DFT results

formula; symmetry; case; theory; result
orthorhombic AlAuMoTi; Pmmm, #47; 197Au Mössbauer spectroscopy; r2SCAN meta-GGA; "electric quadrupole splitting at the gold nucleus 3.29 mm/s; V_zz(Au) 27.9 ×10²¹ V/m²; electric field gradient asymmetry η at the gold nucleus 0.85"
orthorhombic Au4Pd3Sr2; Fmmm, #69; 197Au Mössbauer spectroscopy; r2SCAN meta-GGA; "electric quadrupole splitting at the gold nucleus -2.11 mm/s; V_zz(Au) -19.9 ×10²¹ V/m²; electric field gradient asymmetry η at the gold nucleus 0.03"
monoclinic AuCdKS2; P2/c, #13; 197Au Mössbauer spectroscopy; r2SCAN+rVV10; "electric quadrupole splitting at the gold nucleus -5.98 mm/s; V_zz(Au) -56.1 ×10²¹ V/m²; electric field gradient asymmetry η at the gold nucleus 0.18"
trigonal IrAlInO6; P-31c, #163; 193Ir Mössbauer spectroscopy; r2SCAN meta-GGA; "electric quadrupole splitting at the iridium nucleus 0.93 mm/s; V_zz(Ir) 6.01 ×10²¹ V/m²; electric field gradient asymmetry η at the iridium nucleus 0.04"
orthorhombic Zn8CuIr2; Immm, #71; 193Ir Mössbauer spectroscopy; r2SCAN meta-GGA; "electric quadrupole splitting at the iridium nucleus 2.20 mm/s; V_zz(Ir) 12.4 ×10²¹ V/m²; electric field gradient asymmetry η at the iridium nucleus 0.98"
orthorhombic IrYSb; Pnma, #62; 193Ir Mössbauer spectroscopy; r2SCAN meta-GGA; "electric quadrupole splitting at the iridium nucleus 1.63 mm/s; V_zz(Ir) 10.4 ×10²¹ V/m²; electric field gradient asymmetry η at the iridium nucleus 0.31"
monoclinic AuCuO2; C2/m, #12; 197Au Mössbauer spectroscopy; r2SCAN meta-GGA; "electric quadrupole splitting at the gold nucleus -2.97 mm/s; V_zz(Au) -27.5 ×10²¹ V/m²; electric field gradient asymmetry η at the gold nucleus 0.35"
tetragonal AuTiHf2N; P4/mmm, #123; 197Au Mössbauer spectroscopy; r2SCAN meta-GGA; "electric quadrupole splitting at the gold nucleus -0.74 mm/s; V_zz(Au) -6.98 ×10²¹ V/m²; electric field gradient asymmetry η at the gold nucleus 0.14"
triclinic C14H15F6IrO; P-1, #2; 193Ir Mössbauer spectroscopy; r2SCAN+rVV10; "electric quadrupole splitting at the iridium nucleus -3.26 mm/s; V_zz(Ir) -21.0 ×10²¹ V/m²; electric field gradient asymmetry η at the iridium nucleus 0.18"
hexagonal Au3Yb7; P6_3mc, #186; 197Au Mössbauer spectroscopy; r2SCAN meta-GGA; "electric quadrupole splitting at the gold nucleus 1.63 mm/s; V_zz(Au) 15.1 ×10²¹ V/m²; electric field gradient asymmetry η at the gold nucleus 0.32"
RbCuAuCl6; P1; 197Au Mössbauer spectrum; r2SCAN+rVV10; "electric quadrupole splitting at the gold nucleus 0.35 mm/s; V_zz(Au) 3.20 ×10²¹ V/m²; electric field gradient asymmetry η at the gold nucleus 0.47"
monoclinic AuAg3Ca2; Cm, #8; 197Au Mössbauer spectroscopy; r2SCAN meta-GGA; "electric quadrupole splitting at the gold nucleus 1.75 mm/s; V_zz(Au) 16.0 ×10²¹ V/m²; electric field gradient asymmetry η at the gold nucleus 0.41"
orthorhombic Au2Ag9La3; Immm, #71; 197Au Mössbauer spectroscopy; r2SCAN meta-GGA; "electric quadrupole splitting at the gold nucleus 1.75 mm/s; V_zz(Au) 16.5 ×10²¹ V/m²; electric field gradient asymmetry η at the gold nucleus 0.02"
orthorhombic IrRuCoV; Pmmm, #47; 193Ir Mössbauer spectroscopy; r2SCAN meta-GGA; "electric quadrupole splitting at the iridium nucleus 1.48 mm/s; V_zz(Ir) 9.24 ×10²¹ V/m²; electric field gradient asymmetry η at the iridium nucleus 0.50"
orthorhombic AlIrLa; Pnma, #62; 193Ir Mössbauer spectroscopy; r2SCAN meta-GGA; "electric quadrupole splitting at the iridium nucleus 4.78 mm/s; V_zz(Ir) 29.7 ×10²¹ V/m²; electric field gradient asymmetry η at the iridium nucleus 0.51"
tetragonal AuIr3La2Ge4; P-4m2, #115; 197Au Mössbauer spectroscopy; r2SCAN meta-GGA; "electric quadrupole splitting at the gold nucleus 1.14 mm/s; V_zz(Au) 10.7 ×10²¹ V/m²; electric field gradient asymmetry η at the gold nucleus 0.00"
monoclinic IrSc3C4; C2/m, #12; 193Ir Mössbauer spectroscopy; r2SCAN meta-GGA; "electric quadrupole splitting at the iridium nucleus 2.70 mm/s; V_zz(Ir) 17.2 ×10²¹ V/m²; electric field gradient asymmetry η at the iridium nucleus 0.31"
tetragonal AuIrNb2; P4/mmm, #123; 193Ir Mössbauer spectroscopy; r2SCAN meta-GGA; "electric quadrupole splitting at the iridium nucleus 0.04 mm/s; V_zz(Ir) 0.26 ×10²¹ V/m²; electric field gradient asymmetry η at the iridium nucleus 0.00"
ScAu2Zn3; P6/mmm; 197Au Mössbauer spectrum; r2SCAN meta-GGA; "electric quadrupole splitting at the gold nucleus -0.53 mm/s; V_zz(Au) -5.00 ×10²¹ V/m²; electric field gradient asymmetry η at the gold nucleus 0.00"
hexagonal Sn2IrZr6; P-62m, #189; 193Ir Mössbauer spectroscopy; r2SCAN meta-GGA; "electric quadrupole splitting at the iridium nucleus 7.42 mm/s; V_zz(Ir) 48.1 ×10²¹ V/m²; electric field gradient asymmetry η at the iridium nucleus 0.00"
orthorhombic Ir2NiSe5; Cmcm, #63; 193Ir Mössbauer spectroscopy; r2SCAN+rVV10; "electric quadrupole splitting at the iridium nucleus 1.62 mm/s; V_zz(Ir) 10.5 ×10²¹ V/m²; electric field gradient asymmetry η at the iridium nucleus 0.01"
hcp gold; P6_3/mmc, #194; 197Au Mössbauer spectroscopy; r2SCAN meta-GGA; "electric quadrupole splitting at the gold nucleus 0.18 mm/s; V_zz(Au) 1.73 ×10²¹ V/m²; electric field gradient asymmetry η at the gold nucleus 0.18"
orthorhombic AuPd4Mg; Cmmm, #65; 197Au Mössbauer spectroscopy; r2SCAN meta-GGA; "electric quadrupole splitting at the gold nucleus -1.39 mm/s; V_zz(Au) -13.0 ×10²¹ V/m²; electric field gradient asymmetry η at the gold nucleus 0.20"
FrAuCl4; C2/c; 197Au Mössbauer spectrum; r2SCAN+rVV10; "electric quadrupole splitting at the gold nucleus 0.45 mm/s; V_zz(Au) 3.80 ×10²¹ V/m²; electric field gradient asymmetry η at the gold nucleus 0.87"
tetragonal AuAg2Mg; P4/mmm, #123; 197Au Mössbauer spectroscopy; r2SCAN meta-GGA; "electric quadrupole splitting at the gold nucleus -0.91 mm/s; V_zz(Au) -8.58 ×10²¹ V/m²; electric field gradient asymmetry η at the gold nucleus 0.00"
cubic Ir2CuTe4; Fd-3m, #227; 193Ir Mössbauer spectroscopy; r2SCAN meta-GGA; "electric quadrupole splitting at the iridium nucleus -1.52 mm/s; V_zz(Ir) -9.88 ×10²¹ V/m²; electric field gradient asymmetry η at the iridium nucleus 0.00"
tetragonal AuIr3Ca2Ge4; P-4m2, #115; 197Au Mössbauer spectroscopy; r2SCAN meta-GGA; "electric quadrupole splitting at the gold nucleus 1.60 mm/s; V_zz(Au) 15.1 ×10²¹ V/m²; electric field gradient asymmetry η at the gold nucleus 0.00"
V5Ir; Cmmm; 193Ir Mössbauer spectrum; r2SCAN meta-GGA; "electric quadrupole splitting at the iridium nucleus 3.94 mm/s; V_zz(Ir) 25.4 ×10²¹ V/m²; electric field gradient asymmetry η at the iridium nucleus 0.19"
Ag5AuIn2; Pbam; 197Au Mössbauer spectrum; r2SCAN meta-GGA; "electric quadrupole splitting at the gold nucleus -0.80 mm/s; V_zz(Au) -6.97 ×10²¹ V/m²; electric field gradient asymmetry η at the gold nucleus 0.72"
cubic IrCeNaH6; F-43m, #216; 193Ir Mössbauer spectroscopy; r2SCAN meta-GGA; "electric quadrupole splitting at the iridium nucleus -0.03 mm/s; V_zz(Ir) -0.182 ×10²¹ V/m²; electric field gradient asymmetry η at the iridium nucleus 0.00"
orthorhombic In3Au2PtY2Gd; Amm2, #38; 197Au Mössbauer spectroscopy; r2SCAN meta-GGA; "electric quadrupole splitting at the gold nucleus 2.88 mm/s; V_zz(Au) 27.1 ×10²¹ V/m²; electric field gradient asymmetry η at the gold nucleus 0.01"
Y2MnIr3; R-3m; 193Ir Mössbauer spectrum; r2SCAN meta-GGA; "electric quadrupole splitting at the iridium nucleus -3.83 mm/s; V_zz(Ir) -22.0 ×10²¹ V/m²; electric field gradient asymmetry η at the iridium nucleus 0.90"